Simulation summary

PW6B95-D3(BJ)//ωB97X-D3(BJ) predicts that the gas-phase reaction Al(CH3CH(CH3)O)(CH3)2 + cyclo[OSiH2OSiH2OSiH2] → Al(OSiH2OSiH2OSiH2CH3)(CH3CH(CH3)O)(CH3) (second reactant: a molecular model of a siloxane ring of three Si; surface modeled: silica) (remark: not checked against measurements; the new group bends back onto the metal, which a surface may not allow) has an enthalpy of reaction at 298 K of -130.8 kJ mol⁻¹.